Calculated properties

## Cd₆HgSe₇ (space group R3m), Mg on the Cd site (Mg_{Cd}) (site 4 of 6), 1 of 18 replaced
vdW-DF2 results
remark: doubtful: it includes the strain energy of another functional's geometry
energy of substitution: -1.7 eV

## FeB (space group Cmcm), Ni on the Fe site (Ni_{Fe}), 1 of 12 replaced
HSE06 results
remark: doubtful
energy of substitution: 0.0 eV

## breyite (CaSiO3) (space group P-1), Sc substituting for Ca (site 1 of 3), 1 in 6
LDA results
remark: doubtful: it includes the strain energy of another functional's geometry
energy of substitution: 1.8 eV

## Ti₄ZnInN₂ (space group P6̄m2), B on the N site (B_{N}), 1 of 8 replaced
PBEsol results
energy of substitution: 3.0 eV

## teepleite (Na₂H₄BO₄Cl), Br on the Cl site (Br_{Cl}), 1 of 4 replaced
SevenNet-l3i5 (machine-learned potential) results
energy of substitution: 0.5 eV

## stannite-type Cu₂HgSiTe₄, As on the Te site (As_{Te}), 1 of 16 replaced
GAM results
remark: doubtful: it includes the strain energy of another functional's geometry
energy of substitution: 0.7 eV

## Hf₃Zr₄TaN₈ (space group R3̄m), Bi on the Zr site (Bi_{Zr}) (site 1 of 2), 1 of 8 replaced
PET-OMAD-S (machine-learned potential) results
energy of substitution: 6.6 eV

## Ti₃AlC (space group R3̄m), Ni on the Al site (Ni_{Al}), 1 of 7 replaced
LDA results
remark: doubtful: it includes the strain energy of another functional's geometry
energy of substitution: 1.1 eV

## AgZn₂MnS₄ (space group I4̄2m), In on the Zn site (In_{Zn}), 1 of 8 replaced
HSE06 results
energy of substitution: -0.8 eV

## Ca2AgGa3Al4 (space group C222), Hg substituting for Ga (4-fold site), 1 in 9
PBEsol results
remark: doubtful: it relaxed to a cell whose proportions differ from the given one's by over 8%
energy of substitution: 0.2 eV

## CaMoO₄ (space group I4₁/amd), Nb on the Mo site (Nb_{Mo}), 1 of 6 replaced
PBEsol results
energy of substitution: 1.0 eV

## Ti₂FePtSb₂ (space group Fdd2), As on the Sb site (As_{Sb}), 1 of 8 replaced
SCAN results
remark: doubtful: it includes the strain energy of another functional's geometry
energy of substitution: -0.1 eV

## Ti₄Nb₃VN₈ (space group Cm), Mo on the Ti site (Mo_{Ti}) (site 3 of 4), 1 of 12 replaced
MS0 results
remark: doubtful: it includes the strain energy of another functional's geometry
energy of substitution: 3.4 eV

## Sn₇Ge₂Si₇ (space group P2), Ga on the Sn site (Ga_{Sn}) (site 4 of 5), 1 of 14 replaced
LDA results
remark: doubtful: it includes the strain energy of another functional's geometry
energy of substitution: 0.1 eV

## Zn₂AlTe₄ (space group P4̄2m), Ni on the Zn site (Ni_{Zn}), 1 of 8 replaced
optB86b-vdW results
remark: doubtful: it includes the strain energy of another functional's geometry
energy of substitution: 0.8 eV

## Ca₄Cu₃Al (space group Pmm2), Pt on the Cu site (Pt_{Cu}) (site 1 of 3), 1 of 12 replaced
r2SCAN+SOC results
remark: doubtful: it includes the strain energy of another functional's geometry
energy of substitution: -2.0 eV